First-principles data

C (Fd-3m), Y on C's site, charge +2, spin 3/2, about C3v symmetry, nucleus: C with 3 C at 1.48 to 1.51 Å and 1 Y at 2.00 Å, with the most spin, mean of 3 alike
functional: DD-PBE0 on HSE06 geometries
remark: the ground state is unsure
A_iso(¹³C): 36.2 MHz
axial component b of the carbon-13 hyperfine tensor (A∥ = a + 2b): 22.3 MHz
local spin population from Voronoi analysis: 0.545 electrons

gaseous WO(OH)2, name: dihydroxooxotungsten
functional: binary-encounter-Bethe (BEB) theory on G0W0 levels//ωB97X-D3(BJ)
remark: not checked against measurements
electron-impact ionisation rate coefficient for Maxwellian electrons at kT = 2 eV: 6.1e-16 m³/s
electron-impact ionisation rate coefficient for Maxwellian electrons at kT = 3 eV: 3.4e-15 m³/s
electron-impact ionisation rate coefficient for Maxwellian electrons at kT = 5 eV: 1.7e-14 m³/s
electron-impact ionisation rate coefficient for Maxwellian electrons at kT = 10 eV: 7.9e-14 m³/s